First-principles data

wurtzite-type ZnO with calcium substituted on 25% of the cation sites, (0001) film at +1% biaxial strain, one quasi-random Zn36Ca12O48 cell
functional: r2SCAN+rVV10
mean Bader net atomic charge on zinc: 1.27 e
mean Bader net atomic charge on calcium: 1.54 e
mean Bader net atomic charge on oxygen: -1.34 e

gaseous As(O)H⁺, doublet, rearranged, cation of: hydridooxoarsenic
functional: ωB97X-D3(BJ)
Hirshfeld charge q(As): 0.88 e
Hirshfeld charge q(O): -0.14 e
Hirshfeld charge q(H): 0.27 e
net Hirshfeld spin population at the As site: 0.91
net Hirshfeld spin population at the O site: 0.08
net Hirshfeld spin population at the H site: 0.02

Sb-substituted m-phase HfO2 (P21/c) with a Sb cation fraction of 18.8% and a compensating O-vacancy fraction of 4.69%, stress-free, one quasi-random Hf26Sb6O61 cell
functional: r2SCAN
remark: not checked against measurements
smallest of the three pseudocubic lattice parameters: 5.150 angstrom
pseudocubic lattice parameter bpc, with apc ≤ bpc ≤ cpc: 5.203 angstrom
length of the longest pseudocubic cell edge: 5.406 angstrom

OH-terminated amorphous SiO2 (4.1 OH nm⁻²), reaction O-H* + Ru(EtCp)2 → O-Ru(EtCp)* + EtCpH (Ru(EtCp)2 = bis(ethylcyclopentadienyl)ruthenium) at a full inhibitor layer of pivalic acid (bound by tBuCOOH + OH* → C5H9O2* + H2O; 2.8 per nm²), 1.45 nm² cell, gas at 10 Pa
functional: transition-state theory on rev-vdW-DF2//r2SCAN+rVV10
remark: not checked against measurements; one patch of a glass that a learned potential made; the slab has a lower form; with estimated vibrations
log10(r_net / s⁻¹) per site at 150 °C, competing reactions neglected: -37.2
log10(r_net / s⁻¹) per site at 250 °C, competing reactions neglected: -30.8
log10(r_net / s⁻¹) per site at 350 °C, competing reactions neglected: -26.3

Zr5Al3C [P63/mcm], r2SCAN structure
functional: LAK
ballistic-limit conductance per cross-sectional area, current crossing the (0001) plane: 0.782 ×10¹⁵ S/m²
ballistic-limit conductance per cross-sectional area, current crossing the (10-10) plane: 0.240 ×10¹⁵ S/m²
ballistic-limit conductance per cross-sectional area, current crossing the (11-20) plane: 0.240 ×10¹⁵ S/m²
ballistic-limit conductance per cross-sectional area, current crossing the (10-11) plane: 0.634 ×10¹⁵ S/m²

bare TiN(100) slab, tetraisopropoxohafnium adsorbed, 1.78 nm² cell
functional: r2SCAN+rVV10
μ_cell(after adsorption) − μ_cell(before adsorption), positive for the positive end outward: 0.66 e Å
work function change upon adsorption: -0.69 eV
ΔE_ZPE of adsorption: 0.03 eV
entropy change upon adsorption within the harmonic approximation, T = 250 °C, p = 1 bar: -301 J/(mol K)

Mo interstitial in a-Zn2SiO4, mean over cells' lowest sites
functional: DD-PBE0 on r2SCAN geometries
remark: not checked against measurements; a learned potential made the glass; an electronic state is unsure; a charge between them is left out, as it didn't stay on the guest
charge-state transition level (1+/3+) referenced to the VBM: 3.91 eV

a-InGaZnO (In:Ga:Zn = 1:3:2), O atom (bonded to 2 Ga and 2 Zn; 3.95 Å from the defect) at an O vacancy holding two H (charge 0; as two H on metals; the missing O was bonded to 1 In, 1 Ga and 2 Zn; nearest metals Zn at 1.7 Å, Ga at 1.9 Å, Zn at 2.3 Å, In at 2.4 Å and Zn at 3.5 Å)
functional: HSE06 on r2SCAN geometries
remark: such values missed their lab check; a learned potential made the glass
¹⁷O quadrupolar coupling constant C_Q: 1.24 MHz